DFT results

the Langmuir–Hinshelwood step cyclo[CCH(O)CH2CH2CHCH](a) + O(a) → cyclo[CCH(O)CH2CHCHCH](a) + OH(a) over Ru(10-11) was studied in rev-vdW-DF2, where its dTS(C-H), breaking bond equals 1.45 Å, its H···O distance in the TS geometry (bond making) equals 1.17 Å, its magnitude of the TS imaginary frequency with the slab atoms held fixed equals 1225 1/cm, its Bader charge on the adsorbate in the transition state (net) equals -1.45 e and its E_ZPE(TS) − E_ZPE(IS) equals -0.09 eV.